rhombohedral LaNiRh2 [R-3m, rhombohedral] was studied in r²SCAN, where its ratio of absorption cross-section to particle volume for a small sphere suspended in water at wavelengths of 400 to 700 nm equals 13 μm²/μm³ and its ratio of absorption cross-section to particle volume for a small sphere suspended in water at wavelengths of 700 to 1350 nm equals 3.1 μm²/μm³.

tetragonal SrPtAl2Ge [I4mm, tetragonal] was studied in r²SCAN, where its ratio of absorption cross-section to particle volume for a small sphere suspended in water at wavelengths of 400 to 700 nm equals 12 μm²/μm³ and its ratio of absorption cross-section to particle volume for a small sphere suspended in water at wavelengths of 700 to 1350 nm equals 7.1 μm²/μm³.

cubic ScHfNiIr [F-43m, cubic] was studied in r²SCAN, where its ratio of absorption cross-section to particle volume for a small sphere suspended in water at wavelengths of 400 to 700 nm equals 17 μm²/μm³ and its ratio of absorption cross-section to particle volume for a small sphere suspended in water at wavelengths of 700 to 1350 nm equals 7.5 μm²/μm³.

Within r²SCAN, monoclinic Zr3NbBi [C2/m, monoclinic] is found to have a ratio of absorption cross-section to particle volume for a small sphere suspended in water at wavelengths of 400 to 700 nm of 12 μm²/μm³ and a ratio of absorption cross-section to particle volume for a small sphere suspended in water at wavelengths of 700 to 1350 nm of 4.2 μm²/μm³.

TiRh5In4 [P4/mmm] was studied in r²SCAN, where its ratio of absorption cross-section to particle volume for a small sphere suspended in water at wavelengths of 400 to 700 nm equals 15 μm²/μm³ and its ratio of absorption cross-section to particle volume for a small sphere suspended in water at wavelengths of 700 to 1350 nm equals 5.5 μm²/μm³.

tetragonal CaPd4In6 [I-42m, tetragonal] was studied in r²SCAN, where its ratio of absorption cross-section to particle volume for a small sphere suspended in water at wavelengths of 400 to 700 nm equals 15 μm²/μm³ and its ratio of absorption cross-section to particle volume for a small sphere suspended in water at wavelengths of 700 to 1350 nm equals 5.6 μm²/μm³.

La [Im-3m] was studied in r²SCAN, where its ratio of absorption cross-section to particle volume for a small sphere suspended in water at wavelengths of 400 to 700 nm equals 14 μm²/μm³ and its ratio of absorption cross-section to particle volume for a small sphere suspended in water at wavelengths of 700 to 1350 nm equals 4.3 μm²/μm³.

Within r²SCAN, tetragonal MnCo3 [P4/mmm, tetragonal] is found to have a ratio of absorption cross-section to particle volume for a small sphere suspended in water at wavelengths of 400 to 700 nm of 14 μm²/μm³ and a ratio of absorption cross-section to particle volume for a small sphere suspended in water at wavelengths of 700 to 1350 nm of 4.9 μm²/μm³.

hexagonal InMoS2 [P6_3/mmc, hexagonal] was studied in r2SCAN+rVV10, where its ratio of absorption cross-section to particle volume for a small sphere suspended in water at wavelengths of 400 to 700 nm equals 13 μm²/μm³ and its ratio of absorption cross-section to particle volume for a small sphere suspended in water at wavelengths of 700 to 1350 nm equals 11 μm²/μm³.

tetragonal IrPtAg [P4/nmm, tetragonal] was studied in r²SCAN, where its ratio of absorption cross-section to particle volume for a small sphere suspended in water at wavelengths of 400 to 700 nm equals 11 μm²/μm³ and its ratio of absorption cross-section to particle volume for a small sphere suspended in water at wavelengths of 700 to 1350 nm equals 2.3 μm²/μm³.

delta-TiH2 was studied in r²SCAN, where its ratio of absorption cross-section to particle volume for a small sphere suspended in water at wavelengths of 400 to 700 nm equals 19 μm²/μm³ and its ratio of absorption cross-section to particle volume for a small sphere suspended in water at wavelengths of 700 to 1350 nm equals 5.2 μm²/μm³.

orthorhombic HfCoAl3 [Pnma, orthorhombic] was studied in r²SCAN, where its ratio of absorption cross-section to particle volume for a small sphere suspended in water at wavelengths of 400 to 700 nm equals 12 μm²/μm³ and its ratio of absorption cross-section to particle volume for a small sphere suspended in water at wavelengths of 700 to 1350 nm equals 6.3 μm²/μm³.

Within r²SCAN, hexagonal ZrRuP is found to have a ratio of absorption cross-section to particle volume for a small sphere suspended in water at wavelengths of 400 to 700 nm of 10 μm²/μm³ and a ratio of absorption cross-section to particle volume for a small sphere suspended in water at wavelengths of 700 to 1350 nm of 4.3 μm²/μm³.

Within r²SCAN, HfTiSi4 [Amm2] is found to have a ratio of absorption cross-section to particle volume for a small sphere suspended in water at wavelengths of 400 to 700 nm of 9.4 μm²/μm³ and a ratio of absorption cross-section to particle volume for a small sphere suspended in water at wavelengths of 700 to 1350 nm of 4.1 μm²/μm³.

Within r²SCAN, cubic EuPd3S4 [Pm-3n, cubic] is found to have a ratio of absorption cross-section to particle volume for a small sphere suspended in water at wavelengths of 400 to 700 nm of 15 μm²/μm³ and a ratio of absorption cross-section to particle volume for a small sphere suspended in water at wavelengths of 700 to 1350 nm of 4.1 μm²/μm³.

tetragonal Ti3TaNi2 [P4/mmm, tetragonal] was studied in r²SCAN, where its ratio of absorption cross-section to particle volume for a small sphere suspended in water at wavelengths of 400 to 700 nm equals 14 μm²/μm³ and its ratio of absorption cross-section to particle volume for a small sphere suspended in water at wavelengths of 700 to 1350 nm equals 4.4 μm²/μm³.